{"formula": "monoclinic ZrO2", "sg": "P21/c", "case": "F_i-Ti_Zr complex, charge -2, spin 1/2, about C1 symmetry, nucleus: Zr with 7 O at 2.03 to 2.33 Å, 3.74 Å from the atom with the most spin", "xc": "DD-PBE0 on HSE06 geometries", "remark": "not checked against measurements", "quadrupole coupling eQVzz/h of ⁹¹Zr [MHz]": -34.9}